monoclinic Ag2Ta8O21 [C2/m]
functional: PBEsol
mean atomic volume: 11.2 Å³/atom